First-principles data

Q: What does PET-OMAD-S (machine-learned potential) give for WZr3C4 (space group Amm2) (remark: without LO-TO splitting)?
A: The highest zone-center phonon is 744 cm⁻¹.